First-principles data

CdAlPd₆ (P4/mmm) was studied in r2SCAN (remark: doubtful: the cell and its end members may not have kept one structure), where its Pd₃Cd–Pd₃Al mixing energy (Pm3̄m endmembers as reference) equals 5.144 meV atom⁻¹.